Calculated properties

Formula & Space group & Functional & Formation energy from the elements [eV/atom] & measured \\
\hline
Lu3SbF12 & P3m1 & DFT-r2SCAN & -3.82 & - \\
Sc2CBi & P63/mmc & DFT-r2SCAN & -0.78 & - \\
RhZr$_{3}$O & Cmcm & DFT-r2SCAN & -1.55 & - \\
Ruddlesden–Popper TiLaLiO$_{4}$ & - & r²SCAN+rVV10 & -3.36 & - \\
Na$_{5}$Te$_{3}$ & I4/m & r²SCAN+rVV10 & -1.01 & - \\
Ru$_{3}$CaB$_{2}$ & P6/mmm & DFT-r2SCAN & -0.29 & - \\
NbNaO$_{2}$ & P6$_{3}$/mmc & DFT-PBEsol & -2.32 & - \\
CaCs$_{2}$H$_{4}$ & I4/mmm & r²SCAN+rVV10 & -0.48 & - \\
L21 Mn2CrAl & Fm-3m & BEEF-vdW & -0.16 & - \\
Co9H & P-3m1 & DFT-r2SCAN & 0.04 & - \\
TiVO4 & Cm & r²SCAN+U & -2.85 & - \\
IrAuBa$_{2}$O$_{6}$ & I4/m & DFT-r2SCAN & -1.63 & - \\
Hg$_{3}$B$_{2}$O$_{6}$ & R-3c & DFT-r2SCAN & -1.42 & - \\
Th3ON2Te3 & P-4m2 & r²SCAN+rVV10 & -2.11 & - \\
FeBaRaTeO$_{6}$ & I-4m2 & r²SCAN+U & -2.23 & - \\
Cu$_{3}$RbO$_{2}$ & P-3m1 & r²SCANh & -0.81 & - \\
NaLiSnS3 & Cc & DFT-r2SCAN & -1.01 & - \\
MoN$_{2}$ & P6$_{3}$/mmc & DFT-PBE & -0.30 & - \\
Fe$_{3}$Cl$_{8}$ & P-3 & r²SCAN+U+rVV10 & -1.03 & - \\
Mg2Ga5 & I4/mmm & DFT-PBE & -0.12 & formation enthalpy -69.3 kJ/mol, or -0.1026 eV/atom (referred to solid Mg and solid Ga) \\
HgMo$_{2}$Ti$_{4}$Sb & Pmmm & DFT-r2SCAN & -0.14 & - \\
BaZn2N2 & I4/mmm & r²SCAN+rVV10 & -0.40 & - \\
GeIrSe$_{3}$ & R-3 & vdW-DF3-opt2 & -0.24 & - \\
CuSe$_{6}$Cl$_{2}$ & P-1 & r²SCAN+rVV10 & -0.24 & - \\
WNiP & Pnma & DFT-r2SCAN & -0.31 & - \\
BaAgO2Cl & Cmcm & r²SCAN+rVV10 & -1.64 & - \\
Os$_{2}$ReScB$_{2}$ & P-62m & DFT-r2SCAN & -0.48 & - \\
VHF$_{4}$ & C2/m & DFT-r2SCAN & -2.70 & - \\
Ti6RhSb & Pm-3 & DFT-PBE & -0.40 & - \\
HgAuSF & C2/c & r²SCAN+D4 & -0.70 & - \\
Laves phase Bi$_{2}$K & - & DFT-r2SCAN & -0.35 & - \\
Pt$_{3}$KCsSe$_{4}$ & Fdd2 & r²SCAN+rVV10 & -0.77 & - \\